Calculated properties

* CaV$_{3}$O$_{8}$ in P2$_{1}$/m, monoclinic: PBEsol+U (remark: without LO-TO splitting) highest Γ-point phonon frequency 962 cm-1
* Cr$_{3}$(PO$_{4}$)$_{2}$ in P2$_{1}$/c, monoclinic: Boltzmann equation in r2SCAN+U (remark: without scattering by spins) κ$_{L}$,max/κ$_{L}$,min (r2SCAN+U, 300 K) 1.38, r2SCAN+U phonon thermal conductivity at 300 K in the direction of poorest heat conduction 5.35 W/m-K, r2SCAN+U BTE lattice thermal conductivity κ$_{lat}$ at 300 K, averaged over x, y and z 6.03 W/m-K
* Sc$_{5}$Mo$_{2}$ in C2/m, monoclinic: r2SCAN heat of formation 0.21 eV atom⁻¹
* Sr$_{4}$Zn in Cmcm, orthorhombic: r2SCAN modulus of rigidity (G) 7 GPa, Young's modulus 18 GPa
* CuBeGaSe$_{3}$ in Cm, monoclinic: phonons at Γ and the response to a field (r2SCAN) ε$_{static}$ as supplied to AMSET 10.0, effective polar optical phonon energy ħω_po 37 meV
* Nd$_{5}$AlTe$_{4}$ in I4/m, tetragonal: r2SCAN+rVV10 modulus of rigidity (G) 33 GPa, Young's modulus 83 GPa
* KY(SeO$_{3}$)$_{2}$ in Pnma, orthorhombic: r2SCAN heat of formation -1.94 eV atom⁻¹
* Fe$_{2}$Al$_{9}$(111) in P2$_{1}$/c, monoclinic: r2SCAN surface energy γ 1.31 J m-2
* Zr$_{21}$S$_{8}$ in I4/m, tetragonal: r2SCAN crystallographic density D$_{x}$ 6.28 g/cm^3, energy relative to competing phases 12 meV/atom, E$_{coh}$ 5.94 eV atom⁻¹, D(E$_{F}$) 0.71 per eV per atom
* NaNbO$_{2}$ in P6$_{3}$/mmc, hexagonal: r2SCAN+rVV10 net magnetic moment μ 0.00 μB per atom
* KNa$_{2}$Sb(111) in Fm-3m, cubic: r2SCAN (remark: may be polar) surface energy γ 0.44 J m-2
* NaLiAs$_{2}$S$_{4}$ in P1, triclinic: a model fitted to full electron-phonon transport (PBEsol, on bands fitted to HSE06's, with spin-orbit coupling) maximum p-type power factor (direction-averaged, from a model fitted to full matrix elements) 7.0 μW/(cm K²)